cubic Mn₄V₃TiAs₄ (P4̄3m) by DFT (PBE) => max. atomic moment 1.55 Bohr magnetons, magnetization 0.31 T, magnitude of the spin polarization at the Fermi level 48 %